Within r2SCAN, cesium zinc actinium fluoride (Cs$_2$Zn$_3$AcF$_{12}$) (R-3m) is found to have a d$_{NN}$(Zn–F) of 1.96 Å, a d$_{NN}$(Ac–F) of 2.50 Å and a d$_{NN}$(Cs–F) of 2.87 Å. Within r2SCAN, K$_2$B$_4$O$_7$ (potassium tetraborate) (P-1) is found to have a d$_{NN}$(B–O) of 1.36 Å and a d$_{NN}$(K–O) of 2.64 Å. intermetallic Y$_3$Ni$_2$Ru (P4/mmm) was studied in r2SCAN, where its d$_{NN}$(Y–Ni) equals 2.91 Å and its d$_{NN}$(Y–Ru) equals 2.92 Å. Within r2SCAN, YZr7 (Fm-3m) is found to have a d$_{NN}$(Y–Zr) of 3.24 Å and a shortest Zr–Zr distance of 3.24 Å. intermetallic Ti$_5$Ru$_6$Al (Immm) was studied in r2SCAN, where its d$_{NN}$(Ti–Ru) equals 2.60 Å and its d$_{NN}$(Ru–Al) equals 2.65 Å. Sc3Nb (Pmm2) was studied in r2SCAN, where its d$_{NN}$(Sc–Nb) equals 3.05 Å and its shortest Sc–Sc distance equals 3.10 Å. Within r2SCAN, intermetallic Y$_6$NiRu$_5$ (Immm) is found to have a d$_{NN}$(Y–Ru) of 2.91 Å and a d$_{NN}$(Y–Ni) of 2.94 Å. intermetallic Zr$_3$Ru$_4$Zn (P4/mmm) was studied in r2SCAN, where its d$_{NN}$(Ru–Zn) equals 2.68 Å and its d$_{NN}$(Zr–Ru) equals 2.75 Å. CaLaNi4In2 (Pmm2) was studied in r2SCAN, where its shortest Ni–Ni distance equals 2.50 Å, its d$_{NN}$(Ni–In) equals 2.61 Å, its d$_{NN}$(La–Ni) equals 2.63 Å and its d$_{NN}$(Ca–Ni) equals 2.73 Å. Within r2SCAN+rVV10, La5Sn2Se2 (Cmce) is found to have a shortest Sn–Sn distance of 3.03 Å and a d$_{NN}$(La–Se) of 3.05 Å. Within r2SCAN, intermetallic La$_8$Ag$_2$Au (C2/m) is found to have a d$_{NN}$(La–Ag) of 3.01 Å and a d$_{NN}$(La–Au) of 3.20 Å. Within r2SCAN+rVV10, C11H8AgN3O3S (P-1, No. 2) is found to have a d$_{NN}$(C–H) of 1.08 Å, a d$_{NN}$(C–O) of 1.23 Å, a d$_{NN}$(C–N) of 1.33 Å, a shortest C–C distance of 1.37 Å, a d$_{NN}$(O–S) of 1.45 Å and a d$_{NN}$(Ag–N) of 2.22 Å. Within r2SCAN, BaNi5Sb3 (Cmcm) is found to have a shortest Ni–Ni distance of 2.49 Å, a d$_{NN}$(Ni–Sb) of 2.51 Å and a d$_{NN}$(Ba–Sb) of 3.45 Å. Within r2SCAN+U, thallium vanadium oxide (TlV$_4$O$_8$) (Cm) is found to have a d$_{NN}$(V–O) of 1.81 Å and a d$_{NN}$(Tl–O) of 2.92 Å. Within r2SCAN, Li$_6$NdB$_3$O$_9$ (P2$_1$/c) is found to have a d$_{NN}$(B–O) of 1.35 Å, a d$_{NN}$(Li–O) of 1.87 Å and a d$_{NN}$(Nd–O) of 2.38 Å. Within r2SCAN, Pt3CuSi5 (C2/c) is found to have a d$_{NN}$(Pt–Si) of 2.42 Å and a d$_{NN}$(Cu–Si) of 2.51 Å.